Simulation summary

## Bi2Mn2Se5 (space group P-3m1), transition: Néel
r2SCAN disordered spins, mean field results
mean-field Néel temperature from disordered spins: 21 K

## FeSbO4 (space group I41md), transition: Néel
r2SCAN+U disordered spins results
mean-field Néel temperature from disordered spins: 323 K

## GdPtAu (space group Pnma, #62), transition: Néel
r2SCAN disordered spins, mean field results
mean-field Néel temperature from disordered spins: 33 K

## CsMn2N2 (space group I4/mmm), transition: Néel
r2SCAN disordered spins, mean field results
mean-field Néel temperature from disordered spins: 1357 K

## Ca3Mn2N2F4 (space group Immm, #71), transition: Néel
r2SCAN disordered spins results
mean-field Néel temperature from disordered spins: 1573 K

## CaMn2Ge2 (space group I4/mmm, #139), transition: Néel
r2SCAN disordered spins, mean field results
mean-field Néel temperature from disordered spins: 1231 K